DFT results

When the gallium-zinc pair (GaIn–ZnIn) in bixbyite indium oxide (Ia-3) (Q = -1 e, one In site with CN = 6, d(In–O) = 2.18 Å, the other with CN = 6, d(In–O) = 2.13–2.23 Å) is calculated with DFT-r2SCAN (remark: such values missed their lab check, which had only other elements), the initial-state contribution to the In 3d XPS binding-energy shift from the pristine crystal, averaged over 2 atoms 2.8 Å from the defect centre is -0.41 eV, the initial-state chemical shift of the indium 3d binding energy for one atom 3.9 Å from the centre of the defect, referenced to the perfect lattice is -0.39 eV and the initial-state chemical shift of the indium 3d binding energy for one atom 4.5 Å from the centre of the defect, referenced to the perfect lattice is -0.39 eV.